Computed values

An O atom (bonded to 2 In and 1 Ga; 3.40 Å from the defect) at an O vacancy (charge +2; the missing O was bonded to 2 In and 1 Ga; nearest metals In at 2.2 Å, Ga at 2.3 Å, In at 2.4 Å, In at 3.3 Å and Ga at 3.6 Å) in amorphous InGaZnO4 of low density (5.53 g/cm³) was studied in r2SCAN (remark: such values missed their lab check; a learned potential made the glass), where its ¹⁷O quadrupolar coupling constant C_Q equals 4.48 MHz and its quadrupolar asymmetry equals 0.16.
Within LAK on r²SCAN geometries, an O atom (bonded to 4 In; 3.52 Å from the defect) at interstitial H (charge +1; as a hydroxyl; nearest metals In at 2.6 Å, In at 2.6 Å, In at 2.9 Å, In at 3.0 Å and In at 3.2 Å) in amorphous form of In2O3 (remark: such values missed their lab check; a learned potential made the glass) is found to have a ¹⁷O quadrupolar coupling constant C_Q of 2.60 MHz.
An O atom (bonded to 4 In; 2.62 Å from the defect) at interstitial H (charge +1; as a hydroxyl; nearest metals In at 2.4 Å, In at 2.5 Å, In at 2.6 Å, In at 2.8 Å and In at 3.3 Å) in a-InZnO (In:Zn = 5:1) was studied in LAK on r²SCAN geometries (remark: such values missed their lab check; a learned potential made the glass), where its ¹⁷O quadrupolar coupling constant C_Q equals 1.43 MHz.
An O atom (bonded to 2 In, 1 Ga and 1 Zn; 2.66 Å from the defect) at interstitial H (charge -1; as a hydroxyl; nearest metals Ga at 2.4 Å, Zn at 2.6 Å, Zn at 2.6 Å, In at 2.8 Å and Ga at 2.9 Å) in amorphous In-Ga-Zn oxide (In:Ga:Zn = 2:2:1) was studied in HSE06 on r²SCAN geometries (remark: such values missed their lab check; a learned potential made the glass; it may ionize in a larger cell; metals trap two of the electrons, and in HSE06 such forms are almost never as stable as charge +1), where its ¹⁷O quadrupolar coupling constant C_Q equals 1.78 MHz.